GFN1-xTB (tight binding) gives 3R-tungsten(IV) sulfide (+2.4% equibiaxial strain in (0001), other strain components zero) (remark: doubtful: it relaxed to a cell whose proportions differ from the given one's by over 8%) an E$_{strain}$ of 14.41 meV per atom and an avg. in-plane stress (+ = tension) of 5.402 GPa.

vdW-DF2 predicts that Mg$_{2}$YSi$_{2}$ in No. 139 (remark: doubtful: it includes the strain energy of another functional's geometry) has a formation energy per atom of -0.3 eV atom⁻¹.

r²SCAN gives Na$_{3}$LiSr$_{2}$O$_{4}$ in No. 8 (biaxially strained by +1% in the (100) plane) a wavenumber of the lowest-lying optical phonon at the Brillouin zone centre (negative if imaginary) of 96.64 cm-1, an orientationally averaged electronic relative permittivity ε$_{r}$,∞ of 3.113 and a static refractive index n(0) averaged over directions of 1.764.

LDA gives CuAgCdSiSe$_{2}$Te$_{2}$ in No. 1 a formation energy per atom of -0.2 eV atom⁻¹.

LDA predicts that Pt4AlGa3 in Im-3m has an electronic density of states near the Fermi level (within about 0.4 eV) of 0.422 states/eV per atom.

r²SCAN gives Y$_{6}$C$_{2}$NO$_{3}$ in No. 12 (at 2 GPa) a calculated bandgap of 0.0 eV.

r²SCAN gives Ce$_{3}$CrN in No. 221 (in the unit cell of Ce$_{3}$AlN) (remark: doubtful; without LO-TO splitting) a highest phonon wavenumber at q = 0 (without LO–TO splitting) of 333 cm-1.

r²SCAN gives AgY$_{2}$AsTe$_{2}$ in No. 119 a density of 4.756 g/cm3, an average nearest-neighbor distance ⟨d$_{NN}$⟩ of 2.814 Å, an a-axis lattice constant of 4.717 Å, a lattice parameter c of 19.33 Å and an average distance from the Y site to its 4 nearest neighbors of 2.875 Å.